Simulation summary

LAK predicts that GeYZn (space group P6₃/mmc) (r²SCAN geometry) has a resistivity–mean free path product for transport along a, constant-λ approximation of 34.1 ×10⁻¹⁶ Ω m², a product of bulk resistivity and electron mean free path for current along c, with constant mean free path of 55.4 ×10⁻¹⁶ Ω m² and a constant-mean-free-path ρλ (harmonic mean over the three principal axes) of 39.1 ×10⁻¹⁶ Ω m². optB88-vdW//r²SCAN+rVV10 gives the reaction O-H* + MoO2Cl2 → O-MoO2Cl* + HCl at a full inhibitor layer of butylphosphonic acid (bound by BuPO3H2 + OH* → PC4H10O3* + H2O; 3.4 per nm²), less one molecule per cell, on amorphous MoO₃ with 4.1 OH/nm² (model of the native oxide on Mo) (in-plane cell area 1.46 nm²) (remark: not checked against measurements; one patch of a glass that a learned potential made; the reference layer relaxed to a lower form) a ΔE_rxn (separated reactants → separated products) of 0.02 eV. DFT-r2SCAN predicts that O-site N in amorphous In-Ga mixed oxide ([In]:[Ga] = 2:1) (at the oxygen site bound to gallium at 1.87 and 1.89 Å and to indium at 2.41 and 2.47 Å prior to defect formation) (remark: a learned potential made the glass; not checked against measurements, and a related check on crystals missed; a single hole may be bound too weakly; one site in one model; a lower form of another sort isn't counted) has an effective electron–electron correlation energy U of 0.06 eV. LAK on r²SCAN geometries gives R3m InGaZnO₄ with 11.1% of the Ga atoms replaced by Hf (1.4×10²¹ cm⁻³) (Ga and Zn on separate crystal planes, periodically arranged neutral dopants, cell fixed to the undoped r2SCAN one, spin-orbit interaction omitted) (remark: the same calculation in HSE06 missed its lab check) a computed doping-induced band gap change between the host-like band edges of 0.107 eV. CCSD(T)//ωB97X-D3(BJ) gives cleavage of the RuF₄–O bond in gas-phase RuOF₄ (remark: not checked against measurements; some of this molecule's thresholds have a large triples correction) a ΔE_diss(0 K) of 3.54 eV. scalar-relativistic r²SCAN predicts that an isolated pair of neutral Mg and Zn atoms (lowest electronic state found, spin-unrestricted) has a twice the total spin projection (2S_z) at 0.2 Å of 0.00, a twice the total spin projection (2S_z) at 0.25 Å of 2, a twice the total spin projection (2S_z) at 0.3 Å of 2, a twice the total spin projection (2S_z) at 0.35 Å of 2, a twice the total spin projection (2S_z) at 0.4 Å of 2 and a twice the total spin projection (2S_z) at 0.45 Å of 2. r²SCAN+rVV10 gives the reaction Ru(chd)(CO)3 → Ru(chd)(CO)2* + CO* (Ru(chd)(CO)3 = tricarbonyl(1,3-cyclohexadiene)ruthenium) at a full inhibitor layer of butanethiol (bound by BuSH → C4H9S* + ½ H2; 5.7 per nm²), less one molecule per cell, on clean (0001) facet of Ru (in-plane cell area 1.57 nm²) (remark: other bonds change too; the inhibitors move aside, over an unknown barrier) a q_Bader of the reacting C atom at the transition state of 0.69 e. DFT-HSE06 gives Al on Ga's site next to N on O's site in InGaZnO4 (space group P2/m) (Ga and Zn ordered in rows, charge +2, spin 1/2, on the O site with 2 Ga and 2 Zn at a mean 1.99 Å, about Cs symmetry, nucleus: O with 2 Ga at 1.87 to 2.17 Å and 2 Zn at 1.97 to 2.00 Å, 3.29 Å from the atom with the most spin, mean of 2 alike) an oxygen-17 hyperfine interaction tensor eigenvalue closest to zero of -0.80 MHz, a ¹⁷O HFC principal value Aii (second largest in magnitude) of -0.86 MHz, a ¹⁷O HFC principal value Aii (greatest in magnitude) of -7.81 MHz and a core-polarization contribution to the ¹⁷O isotropic hyperfine coupling constant of 1.80 MHz. r²SCAN-D4//ωB97X-D3(BJ) predicts that the gas-phase dissociation Rh(allyl)(CO) → Rh(allyl) + CO (remark: not checked against measurements) has a ΔE_diss(0 K) of 2.34 eV. HSE06-D3(BJ)//r²SCAN+rVV10 predicts that the reaction Ni(CH3CN)* + CH3CN(g) → Ni(CH3CN)2* at a top Ni atom (originally bonded to 5 Cl) on NiCl₂ (101̄4) surface (1.44 nm² slab cell) (remark: not checked against measurements) has a reaction energy of ligand uptake of 0.06 eV. DFT-r2SCAN predicts that substitutional arsenic on the boron site in zinc-blende boron monophosphide (neutral charge state) (remark: rough, as its electronic state depends on the k-points) has an As displacement from the ideal lattice site of 0.05 Å. DFT-r2SCAN gives a Zn atom (bonded to 4 O; 3.19 Å from the defect) at an O vacancy (charge +2; the missing O was bonded to 1 Ga and 3 Zn; nearest metals Ga at 2.1 Å, Zn at 2.2 Å, Zn at 2.3 Å, Zn at 2.7 Å and Zn at 3.2 Å) in amorphous In-Ga-Zn oxide (In:Ga:Zn = 2:1:2) (remark: such values missed their lab check; a learned potential made the glass; includes a lasting rearrangement of the glass) a ⁶⁷Zn quadrupole coupling constant (C_Q) of 24.8 MHz and an asymmetry parameter of the nuclear quadrupole interaction of 0.25. DFT-HSE06 predicts that yttrium–gadolinium co-doped tetragonal ZrO₂ (P42/nmc), on 6.25% and 6.25% of cation sites respectively, with 3.12% of O sites vacant as compensation (zero stress, one Zr₂₈Y₂Gd₂O₆₂ special quasirandom structure (SQS)) (remark: the same calculation in r2SCAN+rVV10 missed its lab check; the tetragonal cell is distorted, and is tetragonal only on average) has a mean strain-clamped static permittivity, electronic plus ionic of 32.8, a smallest principal value of εr^S (static) of 28.2, an intermediate principal static dielectric constant (strain-clamped) of 33.1 and a largest eigenvalue of the static dielectric tensor at fixed strain of 37.2. ωB97M-V/SMD//B3LYP-D4 with no outer waters gives [TiOF(OH)₃]2− in water (distorted square-based pyramidal, singlet spin state) an energy of the highest occupied molecular orbital of -9.659 eV, a LUMO energy level (E_LUMO, potentially a diffuse state) of 0.927 eV, a solvation free energy (continuum model) of -937.5 kJ mol⁻¹ and a dipole moment (origin at the center of mass) of 2.28 D. LAK with a full core hole on r²SCAN geometries predicts that an O atom (neighbours Zn at 1.94 Å (which has 4 O), In at 2.16 Å (6 O), In at 2.20 Å (5 O)) in amorphous 5:1:6 indium-gallium-zinc oxide (quenched, defect-free, sample ID 1, 1 eV broadening applied, energy calibrant: measured ZnO peak) (remark: such values missed their lab check; a learned potential made the glass) has an O K-edge XAS peak position (5th of 5 peaks) of 545.7 eV. optB88-vdW//rev-vdW-DF2 predicts that scission of AlH₂F* into AlHF* and H* on γ-TiAl(110) terminated by Al (remark: this method puts whole depositions too far uphill; a bond is so stretched that an adsorbate may be little more than its pieces) has a ΔE of reaction with adsorbates at infinite separation of -0.36 eV. HISS + transition-state theory with a kT/h prefactor predicts that the oxygen vacancy near the interface of a HfO₂/SiO₂ bilayer on (001)-oriented Si₀.₇₅Ge₀.₂₅ strained to the lattice parameter of Si (1.2 Å into the amorphous SiO2 from interface 1, the upper (001) face of Si0.75Ge0.25 against SiO2, total charge +1, reaction: among the atoms of Si-H-Si, a step that breaks Si-H and forms O-H) (remark: one path at one site in one model; a more direct path may be much lower; not checked against measurements) has a log10 of the ZPE-corrected forward rate constant in s⁻¹ at 125 °C of -26.2 and a log10 of the ZPE-corrected forward rate constant in s⁻¹ at 400 °C of -10.0. DFT-PBEsol gives the band of the symmetric Si-H stretch of SiH2 bonded to C and Si (one mode per cell) at the reacting site after the step Si2H6(g) → Si2H5* + H* (at the two atoms of one dimer (bare Si and bare C)) on clean Si(001)-(2×1) surface (2.4 nm² per periodic cell) (remark: the product may have lower forms) a band position (harmonic approximation) of 2098 cm^-1. LAK gives HfIr₃ (space group Pm3̄m) (remark: not checked against measurements) a ρλ at constant λ of 8.86 ×10⁻¹⁶ Ω m². DFT-r2SCAN gives the (110) face of lead monotelluride (PbTe) (space group Fm3̄m) (16.2 Å slab, relaxed in the 1×1 cell, cut between atomic planes 2.31 Å apart, with Pb and Te outermost on both sides, on one of the slab's two faces, for the Te atom 2.26 Å below the outermost atom) an atomic displacement along the outward surface normal from the bulk-truncated position of 0.11 Å, a lateral atomic relaxation from the bulk-truncated position of 0.03 Å, a net Bader charge of -0.72 e and a d_min(Te-Pb) of 3.07 Å. DFT-HSE06 gives near-interface Ge dangling bond (back bonds: 2 Ge, 1 O) in Al₂O₃ on Ge(001) (interface 2 (lower Ge(001) face in contact with Al₂O₃), 0.2 Å into the Ge) (remark: one site in one model; this method failed its lab check on Si and SiC; includes rebonding) a ΔQ between the relaxed geometries of charge states +1 and -1 of 13.2 amu^½ Å. rev-vdW-DF2 predicts that CH₃CH(CH₃)NCHCHNC(CH)CH₃* → CH₃C(CH)NCHCHNC(CH₃)CH₃* + H* on Al/Ni-terminated NiAl(110) (remark: not checked against measurements) has a ΔE of reaction with adsorbates at infinite separation of 0.37 eV. ωB97X-D3(BJ) gives gaseous BH2(OSiMe3)⁺ (doublet, cation of: (trimethylsiloxy)borane) a zero-point energy correction of 3.662 eV. DFT-r2SCAN gives an unsupported Ø 1.18 nm nanowire with [0001] axial orientation, made of molybdenum monophosphide (MoP) (space group P6̄m2) (wire stoichiometry Mo₁₂P₁₂, 24-atom 1D unit cell, alternative spin state, summed moment 0.81 μB/cell, max. local moment 0.29 μB) an E − E(nonmagnetic) per 24-atom cell of 0.009 eV. HSE06-D3(BJ)//r²SCAN+rVV10 gives the reaction SiH4(g) → SiH3* + H* (dissociative adsorption; SiH3 goes to the Si atom and H to the Ga atom) at the two atoms of one dimer (bare Si and bare Ga) on clean Si(001)-(2×1) (in-plane supercell area 2.36 nm²) (remark: not checked against measurements) an adsorption energy before reaction (negative if bound) of -0.57 eV and a product energy referenced to the separated reactants of -1.40 eV. r²SCAN+rVV10 predicts that the band of the symmetric C-H stretch of CH3 bonded to Si (2 modes per cell) at the reacting site before the step O-H* + O-SiMe2(NMe2)* → (O)2SiMe2* + HNMe2 (earlier: SiMe2(NMe2)2 binds at O-H and loses NMe2 as HNMe2) on OH-terminated amorphous SiO₂ (4.1 OH nm⁻²) (1.5 nm² per periodic cell) (remark: not checked against measurements; one small patch, and a learned potential made the glass) has an IR intensity per cell with the field normal to the surface of 5.4 km/mol. LAK on r²SCAN geometries predicts that an In atom (bonded to 5 O; 2.69 Å from the defect) at an O vacancy (charge +2; the missing O was bonded to 2 In and 1 Ga; nearest metals Ga at 2.1 Å, In at 2.4 Å, In at 2.7 Å, Ga at 3.0 Å and Ga at 3.4 Å) in amorphous indium gallium oxide with an atomic In:Ga ratio of 1:2 (remark: such values missed their lab check, which had only other elements; a learned potential made the glass; the sign means little, as η is near 1) has a ¹¹⁵In quadrupolar coupling constant C_Q of 369 MHz. DFT-PBEsol predicts that a pseudomorphic Cu overlayer on Pt(100) (remark: the same calculation in r2SCAN+rVV10 missed its lab check on wetting) has an incremental formation energy per atom of layer 1 vs. unstrained bulk metal (negative values indicate wetting) of -0.35 eV, a ΔE per atom for adding monolayer 2 from unstrained bulk metal of 0.06 eV, a ΔE per atom for adding monolayer 3 from unstrained bulk metal of 0.01 eV, a first-monolayer wetting energy per unit area relative to the bulk metal (negative = wetting) of -0.74 J/m², a −E_ads per atom for the first monolayer, relative to free atoms (positive = bound) of 4.43 eV and a ΔE_bury per atom (first ML beneath one substrate layer) of 0.12 eV. PBEsol on r²SCAN geometries gives one impact of a neutral 35 eV Ar atom on fluorinated monoclinic HfO₂(1̄11) at a coverage of 18.3 F nm⁻² (incident along the normal, on a line that passes 1.14 Å from F 1.0 Å above the top and 1.30 Å from Hf 0.5 Å below the top, slab at 0 K, at the moment of the greatest force on the projectile) (remark: not checked against measurements; one trajectory, not a mean) a potential energy V (zero for the slab at rest with the projectile far away) of 6.86 eV. HSE06 on r²SCAN+rVV10 geometries predicts that antipolar orthorhombic (Pbca) Hf0.5Zr0.5O2 with Y on 6.25% of the cation sites, Ga on 6.25% of the cation sites and compensating vacancies on 3.12% of the O sites (stress-free, one quasi-random Hf14Zr14Y2Ga2O62 cell) (remark: not checked against measurements) has a computed band gap (counting any defect levels) of 5.26 eV. DFT-r2SCAN gives an In atom (neighbours O at 2.07, 2.07, 2.11, 2.16 and 2.36 Å; nearest metal Zn at 3.11 Å; 2.34 Å from the defect) at an O vacancy (charge +2; the missing O was bonded to 4 In; nearest metals In at 2.0 Å, In at 2.1 Å, In at 2.3 Å, In at 2.6 Å and In at 3.4 Å) in amorphous In-Zn oxide (In:Zn = 2:1) (remark: such values missed their lab check, which had only other elements; a learned potential made the glass) a ¹¹⁵In quadrupolar coupling constant C_Q of -197 MHz and an asymmetry parameter of the nuclear quadrupole interaction of 0.54. a collision-limit estimate on r²SCAN-D4//PBE0-D3(BJ) predicts that the gas-phase reaction AlCl(OH)2 → AlCl(OH) + OH (remark: not checked against measurements) has a log10 of an upper bound on the high-pressure rate constant in s⁻¹ at 200 °C of -38.5, a log10 of an upper bound on the high-pressure rate constant in s⁻¹ at 300 °C of -28.7 and a log10 of an upper bound on the high-pressure rate constant in s⁻¹ at 400 °C of -21.8.